{"compound": "amorphous In-Ga-Zn oxide (In:Ga:Zn = 3:2:1)", "system": "102 O atoms, defect-free, quenched sample 8", "method": "r2SCAN", "remark": "not checked against measurements; a learned potential made the glass", "standard deviation over atoms of the initial-state O 1s shift [eV]": 0.37, "lowest initial-state O 1s binding-energy shift (relative to their mean) [eV]": -0.64, "highest initial-state O 1s binding-energy shift (relative to their mean) [eV]": 1.36}
{"compound": "MoI4 adsorbed on Mo(110) precovered with 10.7 O per nm²", "system": "1.12 nm² cell", "method": "r²SCAN+rVV10//rev-vdW-DF2", "remark": "the same calculation in rev-vdW-DF2 missed its lab check on clean surfaces; the layer rearranges into a higher form than its reference, and a lower one may exist; it may split as it lands; the layer has a lower arrangement that the search missed", "adsorption energy (negative if bound) [eV]": -3.58}
{"compound": "diamond cubic silicon", "system": "(B(Si)–N(Si)) defect complex, spin-polarized, total moment 0 μB at charge state 0 and 1 μB at charge state -1", "method": "HISS", "remark": "this method missed its lab check", "transition level above valence band (0/-1) [eV]": 1.21, "transition level below conduction band (0/-1) [eV]": 0.21}
{"compound": "the reaction Ir(CH2CHCHCH2)(Cp)* → Ir(CH2CHCHCH2)* + (Cp)* on Ir(211) precovered with 1.6 (Cp) per nm²", "system": "1.82 nm² cell", "method": "RPBE//rev-vdW-DF2", "remark": "the barrier may be too high, as the path starts above the reactants' lowest state; DFT didn't follow the whole path", "activation barrier from the adsorbed reactant [eV]": 2.55, "energy of the transition state relative to the gas-phase reactant [eV]": 1.07}
{"compound": "interstitial O near the a-SiO2/a-InGaZnO4 interface (model 2)", "system": "host a-SiO2, depth from interface 2: 1.9 Å, bonded neighbors: 1 O at q = +1, 1 In and 1 Si at q = -2", "method": "HSE06", "remark": "one site in one model; the defect moves or rebonds away from this site", "net spin moment (charge state -2) [μB]": 0.00, "length of the O atom's shortest bond, to Si (charge state -2) [Å]": 1.585, "intrinsic atomic orbital (IAO) charge of the O atom (charge state -2) [e]": -0.93}
{"compound": "polar o-Hf0.5Zr0.5O2 co-doped on the cation sublattice with Si (6.25%) and Ce (6.25%)", "system": "fully relaxed, one Hf14Zr14Si2Ce2O64 special quasirandom structure (SQS), single-domain, x_1 along the long axis and x_3 along P, with P referenced to fluorite", "method": "LDA", "remark": "not checked against measurements", "piezoelectric constant e33 [C/m²]": -2.14, "piezoelectric constant e31 [C/m²]": -0.92, "piezoelectric constant e32 [C/m²]": -1.89, "piezoelectric constant e15 [C/m²]": -0.06, "piezoelectric constant e24 [C/m²]": 0.94}
{"compound": "COOH adsorbed on Si/Ti-terminated C54-TiSi2(131) (axes a < b < c)", "method": "rev-vdW-DF2", "shortest bond from adsorbate O to surface Ti [Å]": 1.96, "shortest bond from adsorbate C to surface Si [Å]": 1.86, "shortest bond from adsorbate C to surface Ti [Å]": 2.37, "longest O-C bond length within the adsorbate [Å]": 1.40, "O-H bond length within the adsorbate [Å]": 0.99}
{"compound": "pre-reactive complex for gas-phase ligand exchange between SnCl2 and AlH(CH3)2 to form SnHCl and Al(CH3)2Cl", "system": "singlet state", "method": "r²SCAN-D4//ωB97X-D3(BJ)", "remark": "not checked against measurements", "enthalpy at 298 K relative to the separated reactants [kJ/mol]": -88.3}
{"compound": "a-GaZnO (Ga:Zn = 1:5)", "system": "O atom (bonded to 4 Zn at 1.93 to 2.12 Å), non-defective cell, melt-quench realization 5", "method": "LAK on r²SCAN geometries", "remark": "such values missed their lab check; a learned potential made the glass", "quadrupole coupling C_Q of ¹⁷O [MHz]": 2.02}
{"compound": "B3 aluminum arsenide", "system": "Va(Al), total spin moment of 2 μB in the +1 charge state and 3 μB in the 0 charge state, with a metastable structure in the +1 charge state", "method": "r2SCAN", "remark": "the same atoms are lower as another defect; may be a broken-symmetry spin state; the spin is unsure; one charge would lose its carrier to a band; from an extrapolated curve; such values missed their lab check", "relaxation energy (charge +1, from the geometry of charge 0) [eV]": 0.09, "Huang Rhys factor (charge +1, from the geometry of charge 0)": 6.2}
{"compound": "amorphous In-Ga oxide (In:Ga = 1:2)", "system": "O atom (bonded to 1 In and 3 Ga; 3.41 Å from the defect) at interstitial H (charge +1; as a hydroxyl; nearest metals Ga at 2.4 Å, Ga at 2.4 Å, Ga at 3.0 Å, Ga at 3.1 Å and In at 3.4 Å)", "method": "r2SCAN", "remark": "not checked against measurements; a learned potential made the glass; without the cell's charged background, about 0.2 eV higher per unit of positive charge; with the core hole its sign may differ", "initial-state O 1s binding-energy shift (relative to its element's mean in the defect-free film) [eV]": 0.92, "initial-state O 1s binding-energy shift (relative to the same atom without the defect) [eV]": 0.19}
{"compound": "a-InGaZnO (In:Ga:Zn = 1:1:2)", "system": "O atom (neighbours Ga at 1.82 Å (which has 4 O), Zn at 1.93 Å (4 O), Ga at 1.93 Å (4 O); 2.91 Å from the defect) at an O vacancy (charge 0; the missing O was bonded to 2 In and 1 Ga; nearest metals Ga at 1.5 Å, In at 1.7 Å, In at 2.2 Å, Ga at 3.3 Å and Ga at 3.5 Å)", "method": "r2SCAN", "remark": "such values missed their lab check; a learned potential made the glass", "quadrupole coupling C_Q of ¹⁷O [MHz]": 5.18, "field-gradient asymmetry η": 0.71}
{"compound": "rutile tin dioxide", "system": "(Ga(Sn)–H(i)) defect complex, charge 0, Cs symmetry, local vibrational mode: the 2nd highest of 4, a bend or wag of H across its bond to O", "method": "RPBE at r²SCAN's lattice", "harmonic wavenumber [cm-1]": 1077}
{"compound": "HfZrO4", "space_group": "Pc", "system": "Al on Hf's site next to N on O's site, polar orthorhombic phase, Hf and Zr in alternate (001) planes, charge +1, spin 1/2, on the O site with 2 Hf and 1 Zr at a mean 2.11 Å, about C1 symmetry, nucleus: O with 1 N at 1.40 Å, 1 Hf at 2.15 Å and 1 Zr at 2.29 Å, 1.4 Å from the atom with the most spin", "method": "r²SCAN on HSE06 geometries", "remark": "in a test radical the isotropic part was over 25% off the all-electron value", "isotropic ¹⁷O hyperfine coupling a [MHz]": -18.6, "axial ¹⁷O hyperfine coupling b (A∥ = a + 2b) [MHz]": -18.6}
{"compound": "monoclinic ZrO2", "space_group": "P21/c", "system": "C on O's site next to C on O's site, charge +1, spin 1/2, on the O site with 3 Zr at a mean 2.09 Å and the O site with 3 Zr at a mean 2.09 Å, about C1 symmetry, nucleus: Zr with 6 O at 2.04 to 2.29 Å and 1 C at 2.36 Å, 3.27 Å from the atom with the most spin", "method": "r²SCAN on HSE06 geometries", "remark": "hardly checked against measurements for such a metal; much of the isotropic part may be the PAW potential's error; the isotropic part is numerically unsure by about 3 MHz; the orbital term is left out, and may be large; the isotropic part lacks core polarization; in a test radical the isotropic part was over 25% off the all-electron value", "isotropic ⁹¹Zr hyperfine coupling a [MHz]": -20.1}
{"compound": "the aqueous oxidation of the Al-N bond of Al(OH)2(H2O)-NH2 (a cluster model of AlN) by Br2", "system": "3 further explicit waters, etchant at 1 mol/L, multistep oxidation", "method": "B3LYP-D4/C-PCM", "remark": "this method missed its lab check; the metal has fewer neighbors than in many solids, so may react far more easily than its film; the metal may hold too few waters; ωB97M-V's barriers on metals are below measured ones", "Gibbs energy rise at 25 °C (between the two points that set ωB97M-V's barrier) [kJ/mol]": 92.6}